| formula | space group | case | theory | remark | result |
|---|---|---|---|---|---|
| 4H-SiC | - | Bi_{Si} center, 4H polytype, hexagonal (h) Si site, charge +1, no free-carrier scattering, averaged over directions | PBEsol (partly with r2SCAN force constants) + T-matrix and Boltzmann transport | the same calculation in r2SCAN missed its lab check on dopants that give free carriers; the defect's scattering is probably a little low; from a small supercell, whose images affect the defect strongly | lattice thermal conductivity at 300 K for a defect concentration of 1 × 10¹⁷ cm⁻³ 417 W/m-K; k_L (300 K, defect conc. 1e18 cm⁻³) 378 W/m-K; lattice thermal conductivity at 300 K for a defect concentration of 1 × 10¹⁹ cm⁻³ 276 W/m-K; κ_L at 300 K with 1 × 10²⁰ defects/cm³ 128 W/m-K |
| cubic diamond (C) | - | Fe_{i} center, charge +1, 1 unpaired electron, no free-carrier scattering, 1e20 defects/cm³ | PBEsol (partly with r2SCAN force constants) + T-matrix and Boltzmann transport | the same calculation in r2SCAN missed its lab check on dopants that give free carriers; leaves out scattering by the defect's spin or reorientation; from a small supercell, whose images affect the defect strongly | lattice thermal conductivity at 300 K with defect scattering from force-constant changes only (defect mass neglected) 568 W/m-K |
| cubic BAs | F-43m | Se_{As} center, charge +1, no free-carrier scattering, 1e20 defects/cm³ | r2SCAN + T-matrix and Boltzmann transport | this method missed its lab check on dopants that give free carriers | κ_lat at 300 K with boundary scattering (L = 20 nm) 23.9 W/m-K; κ_lat at 300 K with boundary scattering (L = 100 nm) 98.3 W/m-K; κ_lat at 300 K with boundary scattering (L = 1000 nm) 398 W/m-K |
| B3 AlP | - | Mo_{Al} center, charge +1, 2 unpaired electrons, no free-carrier scattering, 1e20 defects/cm³ | r2SCAN + T-matrix and Boltzmann transport | this method missed its lab check on dopants that give free carriers; leaves out scattering by the defect's spin or reorientation | phonon thermal conductivity at 300 K with the defect's mass mismatch but unchanged force constants 52.1 W/m-K |
| AlN | - | O_{i} center, neutral, 1e20 defects/cm³, averaged over directions | PBEsol (partly with r2SCAN force constants) + T-matrix and Boltzmann transport | the same calculation in r2SCAN missed its lab check | lattice thermal conductivity at 300 K with defect scattering from force-constant changes only (defect mass neglected) 197 W/m-K |
| ZnInGaO4 | R3m | Al_{In} center, ordered model, neutral, 1e20 defects/cm³ | r2SCAN + T-matrix and Boltzmann transport | this method missed its lab check; the real, disordered material conducts heat much less well | κ_L (⊥ c, 300 K) 25.0 W/m-K; lattice contribution to the thermal conductivity in the c direction at 300 K 18.7 W/m-K |
| rutile SnO2 | - | Zn_{Sn} center, charge -2, no free-carrier scattering, 1e20 defects/cm³, averaged over directions | HSE06 (partly with r2SCAN force constants) + T-matrix and Boltzmann transport | the same calculation in r2SCAN missed its lab check on dopants that give free carriers; the defect's scattering is probably a little low; the change in the bonds probably reaches beyond the atoms calculated | κ_lat at 300 K with boundary scattering (L = 20 nm) 10.9 W/m-K; κ_lat at 300 K with boundary scattering (L = 100 nm) 20.0 W/m-K; κ_lat at 300 K with boundary scattering (L = 1000 nm) 31.4 W/m-K |
| zinc-blende InAs | F-43m | Ca on In's site, charge -1, no free-carrier scattering | r2SCAN + T-matrix and Boltzmann transport | this method missed its lab check on dopants that give free carriers; the defect's scattering is probably a little low; the host's gap nearly or wholly closes in this functional | lattice thermal conductivity at 300 K for a defect concentration of 1 × 10¹⁷ cm⁻³ 24.1 W/m-K; k_L (300 K, defect conc. 1e18 cm⁻³) 23.4 W/m-K; lattice thermal conductivity at 300 K for a defect concentration of 1 × 10¹⁹ cm⁻³ 19.5 W/m-K; κ_L at 300 K with 1 × 10²⁰ defects/cm³ 11.4 W/m-K; κ_lat(300 K) at a defect concentration of 1×10²¹ cm⁻³ 5.18 W/m-K |
| beta-Si3N4 | P63/m | H on N's site, 2c (on the threefold axis) N site, charge +2, no free-carrier scattering, 1e20 defects/cm³, averaged over directions | PBEsol (partly with r2SCAN force constants) + T-matrix and Boltzmann transport | the same calculation in r2SCAN missed its lab check on dopants that give free carriers; the defect's scattering is probably a little low; this method makes the pure crystal's conductivity far too high; rough, as a distortion around the defect is nearly unstable | phonon thermal conductivity at 300 K with defect-induced force-constant changes but no mass difference 78.2 W/m-K |
| InP | - | B_{i} center, charge +1, no free-carrier scattering, 1e20 defects/cm³ | r2SCAN + T-matrix and Boltzmann transport | this method missed its lab check on dopants that give free carriers; the defect's scattering is probably a little low | κ_lat at 300 K with boundary scattering (L = 20 nm) 3.58 W/m-K; κ_lat at 300 K with boundary scattering (L = 100 nm) 6.87 W/m-K; κ_lat at 300 K with boundary scattering (L = 1000 nm) 11.5 W/m-K |
| AlAs | - | Sn_{As} center, charge -1, no free-carrier scattering, 1e20 defects/cm³ | PBEsol (partly with r2SCAN force constants) + T-matrix and Boltzmann transport | the same calculation in r2SCAN missed its lab check on dopants that give free carriers | phonon thermal conductivity at 300 K with the defect's mass mismatch but unchanged force constants 50.4 W/m-K |
| c-BP | - | C_{i} center, charge +1, 1 unpaired electron, no free-carrier scattering | HSE06 (partly with r2SCAN force constants) + T-matrix and Boltzmann transport | the same calculation in r2SCAN missed its lab check on dopants that give free carriers; leaves out scattering by the defect's spin or reorientation; from a small supercell, whose images affect the defect strongly | lattice thermal conductivity at 300 K for a defect concentration of 1 × 10¹⁷ cm⁻³ 533 W/m-K; k_L (300 K, defect conc. 1e18 cm⁻³) 513 W/m-K; lattice thermal conductivity at 300 K for a defect concentration of 1 × 10¹⁹ cm⁻³ 401 W/m-K; κ_L at 300 K with 1 × 10²⁰ defects/cm³ 202 W/m-K; κ_lat(300 K) at a defect concentration of 1×10²¹ cm⁻³ 75.6 W/m-K |
| ZnO | - | Sn_{Zn} center, charge +2, no free-carrier scattering, 1e20 defects/cm³, averaged over directions | r2SCAN + T-matrix and Boltzmann transport | this method missed its lab check on dopants that give free carriers; the change in the bonds probably reaches beyond the atoms calculated | phonon thermal conductivity at 300 K with the defect's mass mismatch but unchanged force constants 40.5 W/m-K |
| diamond cubic Si | Fd-3m | Er on Si's site, charge -1, Er relaxed off the site, no free-carrier scattering | PBEsol (partly with r2SCAN force constants) + T-matrix and Boltzmann transport | the same calculation in r2SCAN missed its lab check on dopants that give free carriers; rough, as it's largely extrapolated to long waves; from a small supercell, whose images affect the defect strongly; rough, as it relaxed to another structure than r2SCAN's; that move may be an artifact of one k-point; rough, as its distortion may be an artifact of one k-point | κ_lat(300 K) at a defect concentration of 1×10²¹ cm⁻³ 8.83 W/m-K |
| GaN | - | Sc_{Ga} center, neutral, 1e20 defects/cm³ | r2SCAN + T-matrix and Boltzmann transport | this method missed its lab check | κ_L (⊥ c, 300 K) 176 W/m-K; lattice contribution to the thermal conductivity in the c direction at 300 K 169 W/m-K |
| zinc-blende GeSi | F-43m | C on Ge's site, ordered model, neutral, 1e20 defects/cm³ | PBEsol (partly with r2SCAN force constants) + T-matrix and Boltzmann transport | the same calculation in r2SCAN missed its lab check; the real, disordered material conducts heat much less well | phonon thermal conductivity at 300 K with the defect's mass mismatch but unchanged force constants 74.9 W/m-K; phonon thermal conductivity at 300 K with defect-induced force-constant changes but no mass difference 78.1 W/m-K |
| alpha-Al2O3 | - | Ga_{Al} center, neutral, 1e20 defects/cm³, averaged over directions | r2SCAN + T-matrix and Boltzmann transport | this method missed its lab check | phonon thermal conductivity at 300 K with the defect's mass mismatch but unchanged force constants 34.4 W/m-K; phonon thermal conductivity at 300 K with defect-induced force-constant changes but no mass difference 39.0 W/m-K |
| monoclinic Ga2O3 | - | Si_{Ga} center, tetrahedral Ga site, charge +1, no free-carrier scattering, 1e20 defects/cm³, averaged over directions | r2SCAN + T-matrix and Boltzmann transport | this method missed its lab check on dopants that give free carriers | phonon thermal conductivity at 300 K with the defect's mass mismatch but unchanged force constants 18.2 W/m-K |
| diamond-cubic Ge | Fd-3m | Pb on Ge's site, neutral | PBEsol (partly with r2SCAN force constants) + T-matrix and Boltzmann transport | the same calculation in r2SCAN missed its lab check; the host's gap nearly or wholly closes in this functional | lattice thermal conductivity at 300 K for a defect concentration of 1 × 10¹⁷ cm⁻³ 49.8 W/m-K; k_L (300 K, defect conc. 1e18 cm⁻³) 48.9 W/m-K; lattice thermal conductivity at 300 K for a defect concentration of 1 × 10¹⁹ cm⁻³ 44.2 W/m-K; κ_L at 300 K with 1 × 10²⁰ defects/cm³ 30.7 W/m-K; κ_lat(300 K) at a defect concentration of 1×10²¹ cm⁻³ 13.6 W/m-K |
| MgO | - | Fe_{Mg} center, charge +1, 5 unpaired electrons, no free-carrier scattering, 1e20 defects/cm³ | PBEsol (partly with r2SCAN force constants) + T-matrix and Boltzmann transport | the same calculation in r2SCAN missed its lab check on dopants that give free carriers; the defect's scattering is probably a little low; leaves out scattering by the defect's spin or reorientation | phonon thermal conductivity at 300 K with defect-induced force-constant changes but no mass difference 50.6 W/m-K |
| GaP | - | B_{Ga} center, neutral | r2SCAN + T-matrix and Boltzmann transport | this method missed its lab check | lattice thermal conductivity at 300 K for a defect concentration of 1 × 10¹⁷ cm⁻³ 104 W/m-K; k_L (300 K, defect conc. 1e18 cm⁻³) 103 W/m-K; lattice thermal conductivity at 300 K for a defect concentration of 1 × 10¹⁹ cm⁻³ 95.1 W/m-K; κ_L at 300 K with 1 × 10²⁰ defects/cm³ 60.9 W/m-K; κ_lat(300 K) at a defect concentration of 1×10²¹ cm⁻³ 23.8 W/m-K |
| wurtzite BeO | - | vacant O lattice site, neutral, 1e20 defects/cm³, averaged over directions | PBEsol (partly with r2SCAN force constants) + T-matrix and Boltzmann transport | the same calculation in r2SCAN missed its lab check; a lower structure may have been missed; this charge state may not be the stable one | κ_lat at 300 K with boundary scattering (L = 20 nm) 48.3 W/m-K; κ_lat at 300 K with boundary scattering (L = 100 nm) 113 W/m-K; κ_lat at 300 K with boundary scattering (L = 1000 nm) 193 W/m-K |
| c-BN | - | F_{i} center, charge -1, no free-carrier scattering | PBEsol (partly with r2SCAN force constants) + T-matrix and Boltzmann transport | the same calculation in r2SCAN missed its lab check on dopants that give free carriers; the defect's scattering is probably a little low | lattice thermal conductivity at 300 K for a defect concentration of 1 × 10¹⁷ cm⁻³ 866 W/m-K; k_L (300 K, defect conc. 1e18 cm⁻³) 845 W/m-K; lattice thermal conductivity at 300 K for a defect concentration of 1 × 10¹⁹ cm⁻³ 707 W/m-K; κ_L at 300 K with 1 × 10²⁰ defects/cm³ 364 W/m-K; κ_lat(300 K) at a defect concentration of 1×10²¹ cm⁻³ 135 W/m-K |